Calculated properties

r²SCAN gives Cu2PdGe (I-4m2) a real part ε$_{1}$ of the complex permittivity for 633 nm light of -6.5 and an imaginary part of the dielectric function at 633 nm of 15.